Computed values

HSE06 hybrid DFT predicts that C$_{4}$H$_{16}$Cl$_{6}$N$_{2}$Ti in Pnnm has a theoretical VBM–CBM gap of 3.6 eV.

r2SCAN meta-GGA predicts that FeCuSb6 in C2/m has a mean local plus induced spin moment per Fe atom of 0.56 μ_B.